DFT results

Compound, Case, Functional, Remark, C_Q (e²qQ/h) of ¹⁷O [MHz], Electric field gradient asymmetry parameter
amorphous oxide with a metal composition of In:Ga:Zn = 2:3:1, "O atom (neighbours Ga at 1.83 Å (which has 4 O), Ga at 1.85 Å (4 O), In at 2.27 Å (6 O); H at 2.21 Å; 2.22 Å from the defect) at interstitial H (charge -1; as H on metal; nearest metals Ga at 1.5 Å, Ga at 2.5 Å, Ga at 2.7 Å, In at 2.9 Å and In at 3.2 Å)", DFT (r2SCAN), such values missed their lab check; a learned potential made the glass; usually not the lowest form at this charge, 7.25, 0.49
amorphous In-Zn mixed oxide with a molar In-to-Zn ratio of 2:1, "O atom (of a hydroxyl; neighbours Zn at 2.02 Å (which has 4 O), Zn at 2.09 Å (4 O), In at 2.33 Å (6 O); H at 0.967 Å; 0.97 Å from the defect) at interstitial H (charge +1; as a hydroxyl; nearest metals Zn at 2.4 Å, Zn at 2.5 Å, Zn at 2.5 Å, In at 2.8 Å and Zn at 2.9 Å)", HSE06 on r2SCAN geometries, such values missed their lab check; a learned potential made the glass, -7.23, 0.17